First-principles data

Task: estimate the GGA-PBE result for YFe6Al6 (space group Immm).
Answer: max. atomic spin moment ms 1.870 μB

Task: estimate the r²SCAN result for orthorhombic O₉Sb₂V₄ (space group No. 55).
Answer: max. atomic spin moment ms 1.920 μB

Q: What does WC give for orthorhombic Cs₂MnS₂ (space group No. 72) (+0.75% uniaxial strain along [001])?
A: The max. atomic spin moment ms is 4.287 μB.

Q: What does r2SCAN+rVV10 give for a two-dimensional (2D) nanosheet of Cl₄MnNi (on the lattice of CdNiCl4)?
A: The max. atomic spin moment ms is 4.449 μB.

Q: What does HSE06@PBE give for monoclinic IrNa₄O₆Ru (space group No. 5) (+0.5% uniaxial strain along [100])?
A: The max. atomic spin moment ms is 1.523 μB.

Q: What does r²SCAN give for Rb4MnGe2O7 (space group P-1)?
A: The max. atomic spin moment ms is 4.470 μB.

Task: estimate the PBE+U result for tetragonal Ag₂F₉K₃Mn (space group No. 123).
Answer: max. atomic spin moment ms 4.430 μB

Q: What does r²SCAN give for szomolnokite (H2FeSO5) (space group C2/c) (remark: not the ground state)?
A: The max. atomic spin moment ms is 3.677 μB.